First-principles data

Pu3CSb in Pm-3m / DFT-r2SCAN / wavelength (dip in reflectance) 440 nm / reflectance (dip in reflectance) 36 %
Cu4Te2SeS in I-42m / DFT-r2SCAN / wavelength (dip in reflectance) 480 nm / reflectance (dip in reflectance) 10 %